r2SCAN predicts that monoclinic MgTeO<sub>4</sub> (space group P2/c, No. 13) has an electron mass (along b) of 0.36 m_e, an electron mass (at 29° from the normal to the ab plane) of 0.38 m_e and an electron mass (at 29° from a) of 0.48 m_e.
r2SCAN+rVV10 gives triclinic bromophenylboronic acid (space group P-1, No. 2) an electron mass (at 20° from the normal to the bc plane) of 3.2 m_e, an electron mass (at 25° from b) of 4.8 m_e and an electron mass (at 10° from [111]) of 12 m_e.
r2SCAN+U gives rhombohedral Ca<sub>2</sub>TaWO<sub>6</sub> (space group R3, No. 146) an electron mass (in the ab plane) of 1.8 m_e and an electron mass (along c) of 1.6 m_e.
r2SCAN+rVV10 gives KCa2AcTe4 (space group P2/m) an electron mass (along [101]) of 0.29 m_e, an electron mass (along b) of 0.31 m_e and an electron mass (along [10−1]) of 3.9 m_e.
r2SCAN predicts that monoclinic Cs<sub>4</sub>As<sub>2</sub>O<sub>7</sub> (space group C2, No. 5) has an electron mass (along [101]) of 0.45 m_e, an electron mass (at 20° from [10−1]) of 0.50 m_e and an electron mass (along b) of 0.54 m_e.
r2SCAN+rVV10 gives tetragonal Cs<sub>4</sub>HSeBr (space group I4mm, No. 107) an electron mass (in the ab plane) of 0.37 m_e and an electron mass (along c) of 0.67 m_e.
r2SCAN gives Ag8SiS6 (space group Pna21) an electron mass (along a) of 0.24 m_e, an electron mass (along c) of 0.25 m_e and an electron mass (along b) of 0.27 m_e.
r2SCAN predicts that orthorhombic CeBeSc<sub>2</sub>N<sub>4</sub> (space group Cmcm, No. 63) has an electron mass (along a) of 1.4 m_e, an electron mass (along b) of 1.6 m_e and an electron mass (along c) of 34 m_e.
r2SCAN+rVV10 gives monoclinic C<sub>4</sub>H<sub>5</sub>CdN<sub>2</sub>O<sub>4</sub>P (space group P2<sub>1</sub>/c, No. 14) an electron mass (along c) of 2.9 m_e, an electron mass (along b) of 8.1 m_e and an electron mass (normal to the bc plane) of 28 m_e.
r2SCAN+rVV10 gives monoclinic AsP<sub>3</sub> (space group Pm, No. 6) an electron mass (at 2° from [10−1]) of 0.074 m_e, an electron mass (at 10° from [101]) of 0.17 m_e and an electron mass (along b) of 1.2 m_e.
r2SCAN+rVV10 predicts that C14H9MnO7 (space group P-1) has an electron mass (at 2° from b) of 9.5 m_e.
r2SCAN+rVV10 predicts that orthorhombic BaAg<sub>2</sub>SiSe<sub>2</sub>S<sub>2</sub> (space group Fmm2, No. 42) has an electron mass (along b) of 0.19 m_e, an electron mass (along a) of 0.20 m_e and an electron mass (along c) of 0.31 m_e.